With DFT-r2SCAN, we obtain for an In atom (neighbours O at 2.07, 2.09, 2.16, 2.21 and 2.34 Å; nearest metal Zn at 3.21 Å; 2.28 Å from the defect) at an O vacancy (charge +1; the missing O was bonded to 2 In and 2 Zn; nearest metals In at 1.8 Å, In at 2.3 Å, Zn at 2.5 Å, Zn at 2.9 Å and Zn at 2.9 Å) in amorphous In-Zn oxide (In:Zn = 1:3) (remark: not checked against measurements; a learned potential made the glass; it may ionize in a larger cell; this method's Ga and In couplings were 30 to 70% too small in two measured radicals; the isotropic part lacks core polarization; this form is never the stable one in HSE06) an A$_{iso}$(¹¹⁵In) of 463 MHz, a weakest principal hyperfine coupling to the indium-115 nucleus of 452 MHz, a ¹¹⁵In hyperfine coupling tensor principal component (intermediate in magnitude) of 454 MHz and an A$_{max}$(¹¹⁵In) (hyperfine principal value of largest magnitude) of 484 MHz. With B3LYP-D4/C-PCM with no outer waters, we obtain for [WO$_{2}$F(OH)$_{2}$(H$_{2}$O)]⁻ in aqueous solution (distorted octahedron, spin multiplicity 1) an O–H bond length of the H with the most positive partial charge of 0.971 angstrom, a zero-point energy of 153.3 kJ/mol and a CN(W) of 6. Calculations on the reaction HI* + Cl* → HCl* + I* on Mo(110) with RPBE//rev-vdW-DF2 (remark: not checked against measurements) yield a ΔE$_{rxn}$ (species adsorbed separately) of -0.10 eV. Calculations on an In atom (bonded to 6 O; 3.67 Å from the defect) at an O vacancy (charge 0; the missing O was bonded to 3 In and 1 Zn; nearest metals In at 1.7 Å, In at 2.1 Å, Zn at 2.4 Å, In at 2.7 Å and Zn at 3.1 Å) in non-crystalline In–Ga–Zn oxide with [In]:[Ga]:[Zn] = 4:2:3 with DFT-r2SCAN (remark: not checked against measurements; a learned potential made the glass; it may ionize in a larger cell; with the core hole its sign may differ) yield an initial-state chemical shift of the In 1s binding energy from its mean in the defect-free film of 0.07 eV and a ΔE$_{B}$(In 1s, initial state) with respect to the same site in the defect-free cell of 0.04 eV.